Computed values

InGaZnO<sub>4</sub> (amorphous, low density, 4.75 g/cm³), O atom (neighbours Ga at 1.88 Å (which has 4 O), In at 2.14 Å (5 O), In at 2.19 Å (5 O)), defect-free, quenched sample 4, 1 eV broadening, energy scale calibrated to ZnO's measured peak
functional: r²SCAN with a full core hole
remark: such values missed their lab check; a learned potential made the glass
E<sub>onset</sub> (O K-edge, σ = 0.25 Mb): 531.62 eV
normalized first moment of the O K-edge XAS spectrum over 528–548 eV: 538.36 eV
E<sub>peak</sub> (O K-edge XAS, peak 1 of 5): 534.1 eV
O K-edge XAS peak position (peak 2 of 5): 536.5 eV
energy of the 3rd of 5 peaks in the O K-edge XAS spectrum: 538.7 eV
O K-edge XAS peak position (4th of 5 peaks): 540.9 eV

In-Ga-O in the amorphous phase (In:Ga at. ratio 2:1), O atom (neighbours Ga at 1.97 Å (which has 5 O), In at 2.09 Å (6 O), In at 2.10 Å (5 O); 3.15 Å from the defect) at an O vacancy (charge +1; the missing O was bonded to 3 In; nearest metals In at 1.9 Å, In at 2.1 Å, In at 2.3 Å, In at 3.4 Å and In at 3.4 Å)
functional: HSE06 on r²SCAN geometries
remark: a learned potential made the glass; this form is never the stable one in HSE06
integrated s spin density within the atom's PAW sphere: 0.007 electrons
n<sub>p</sub>↑ − n<sub>p</sub>↓ within the atomic PAW sphere: 0.067 electrons

low quartz (silica), fluorine incorporated on the oxygen sublattice complexed with a vacant silicon site (F<sub>O</sub>–Va<sub>Si</sub>), charge -1, C1 symmetry, atom: the defect's F, with 1 Si as neighbours
functional: r2SCAN meta-GGA
on-site force constant along the stiffest axis (all other atoms fixed): 39.0 eV/Å²
on-site force constant along the intermediate principal axis (all other atoms fixed): 3.39 eV/Å²
self-force constant along the softest principal axis with the rest of the lattice frozen: 3.22 eV/Å²

an O vacancy near the interface of amorphous HfO2 on amorphous InGaZn4O7, 0.9 Å into the amorphous InGaZn4O7 from interface 2, total charge +2, reaction: H in the O vacancy + H on a nearby anion → the vacancy + H2
functional: HSE06 hybrid DFT
remark: one path at one site in one model; the H2 is bound to the site; an end point may not be fully relaxed; the end is hardly a minimum; the path dips below its start; not checked against measurements
E<sub>FS</sub> − E<sub>IS</sub>: 2.26 eV

Si(CH<sub>3</sub>)<sub>3</sub>/Ru(0001)
functional: rev-vdW-DF2
shortest adsorbate-to-substrate C–Ru bond distance: 2.52 angstrom
shortest adsorbate-to-substrate Si–Ru bond distance: 2.44 angstrom
maximum C-Si bond length within the adsorbate: 1.93 angstrom

bare m-ZrO<sub>2</sub>(-111) surface, surface Zr atom (bonded to 6 O, and to C of the adsorbate; 1.4 Å below the adsorbate-free surface's top heavy atom) beside intact adsorbed Ru(EtCp)2, coverage 0.75 per nm²
functional: PBEsol ΔSCF on r²SCAN+rVV10 geometries
remark: its lab check passed, but had no case like this; less sure for a transition metal in a compound
Zr 3d5/2 core-level shift with respect to the substrate line: -0.02 eV

OH-terminated amorphous Al<sub>2</sub>O<sub>3</sub> (7.2 OH nm⁻²), reaction O-H* + MoO2Cl2 → O-MoO2Cl* + HCl at a full inhibitor layer of HCOOH (bound by HCOOH + OH* → CHO2* + H2O; 4.5 per nm²), less one molecule per cell,, 1.11 nm² cell
functional: ωB97M-V//r²SCAN+rVV10
remark: not checked against measurements; one patch of a glass that a learned potential made; the slab has a lower form
reaction energy from the separated reactants to the adsorbed products: -0.17 eV
overall energy change of reaction from isolated reactants to isolated products: 0.35 eV

amorphous 1:4:1 indium-gallium-zinc oxide, Ga atom (bonded to 4 O; 2.86 Å from the defect) at interstitial H (charge +1; as a hydroxyl; nearest metals Ga at 2.4 Å, Ga at 2.6 Å, In at 2.6 Å, Ga at 2.8 Å and Ga at 2.9 Å)
functional: r2SCAN meta-GGA
remark: such values missed their lab check; a learned potential made the glass; includes a lasting rearrangement of the glass
nuclear quadrupole coupling constant C_Q of ⁷¹Ga: 25.4 MHz
η<sub>Q</sub>: 0.08

diamond cubic silicon (Fd-3m, cubic), interstitial scandium atom (Sc<sub>i</sub>), charge +1, spin 1, about C3v symmetry, nucleus: Sc with 10 Si at 2.50 to 2.82 Å, part of the defect and with the most spin
functional: DD-PBE0 on HSE06 geometries
remark: transition-metal guests' couplings missed their lab check; the ground state is unsure; the orbital term is left out, and may be large
a<sub>iso</sub>(⁴⁵Sc): -12.2 MHz
⁴⁵Sc dipolar hyperfine coupling constant T (A<sub>∥</sub> = a<sub>iso</sub> + 2T): -3.63 MHz

amorphous 4:2:3 indium-gallium-zinc oxide, O atom (neighbours In at 2.12 Å (which has 6 O), In at 2.14 Å (6 O), In at 2.18 Å (6 O); 2.84 Å from the defect) at an O vacancy (charge +1; the missing O was bonded to 2 In and 1 Ga; nearest metals Ga at 1.7 Å, In at 2.0 Å, In at 2.1 Å, In at 3.1 Å and Ga at 3.2 Å)
functional: r2SCAN meta-GGA
remark: not checked against measurements; a learned potential made the glass; this form is never the stable one in HSE06
Fermi contact coupling A<sub>iso</sub> of ¹⁷O: -44.8 MHz
smallest-magnitude principal value of the ¹⁷O hyperfine tensor: -36.1 MHz
intermediate-magnitude principal value of the ¹⁷O hyperfine tensor: -36.5 MHz
¹⁷O hyperfine tensor eigenvalue of greatest magnitude: -61.9 MHz

the reaction SiHOH* → OH* + SiH* on Ru/Si-terminated CsCl-type RuSi(110)
functional: harmonic transition-state theory on rev-vdW-DF2
remark: this method missed its lab check on barriers
log10 of the forward rate constant in s⁻¹ at 200 °C: 0.1
log10 of the forward rate constant in s⁻¹ at 300 °C: 2.2
log10 of the forward rate constant in s⁻¹ at 400 °C: 3.7
lg(k<sub>rev</sub>/s⁻¹) at 300 °C, site-normalised, unit coverages: 9.4

amorphous 1:1:2 indium-gallium-zinc oxide, O atom (bonded to 2 Ga and 1 Zn; 3.52 Å from the defect) at interstitial H (charge +1; as a hydroxyl; nearest metals Zn at 2.2 Å, Zn at 2.5 Å, Zn at 2.5 Å, In at 2.7 Å and Zn at 3.1 Å)
functional: r2SCAN meta-GGA
remark: not checked against measurements; a learned potential made the glass; without the cell's charged background, about 0.2 eV higher per unit of positive charge; with the core hole its sign may differ
ΔE<sub>B</sub>(O 1s, initial state) with respect to the pristine-film O average: -0.26 eV
initial-state O 1s core-level binding energy shift relative to the same atom in the defect-free structure: -0.02 eV

dissociative electron ionisation of an isolated Si(SiCl<sub>3</sub>)Cl<sub>2</sub> molecule giving neutral Si(SiCl<sub>3</sub>)Cl, Cl⁺ and 2 outgoing electrons
functional: ωB97M-V//ωB97X-D3(BJ)
remark: not checked against measurements
thermodynamic threshold (T = 0 K): 16.33 eV

HF-induced splitting of the Si–N bond in a water-solvated silicon nitride cluster (Si(NH<sub>2</sub>)<sub>3</sub>-NHSiF<sub>3</sub>), 3 further explicit waters, etchant at 1 mol/L, associative path
functional: r²SCAN-D4/SMD//B3LYP-D4
remark: this method missed its lab check; the change with temperature is unreliable; probably overstates the barrier, as another protonated group would leave first; ωB97M-V's Si-N barriers are far below those from measured etch rates
log10 of the per-bond transition state theory rate in s⁻¹ at 80 °C in 1 M etchant: 0.7

IrAl (Pm-3m, cubic), unsupported (110) film with a thickness of 2.33 nm, made, 11 atomic layers, 300 K, current along [1-10]
functional: r2SCAN meta-GGA
remark: not checked against measurements
ballistic conductance per unit width for a Fermi level shift of -0.2 eV: 8.68 G₀/nm
ballistic conductance per unit width for a Fermi level shift of -0.1 eV: 7.89 G₀/nm
ballistic conductance per unit width for a Fermi level shift of +0.1 eV: 7.59 G₀/nm
ballistic conductance per unit width for a Fermi level shift of +0.2 eV: 8.28 G₀/nm

lone potassium adatom on suspended monolayer 1H-MoS<sub>2</sub> with a molybdenum monovacancy
functional: RPBE on r²SCAN+rVV10 geometries
remark: not checked against measurements
penetration barrier through the sheet from the landing site: 2.90 eV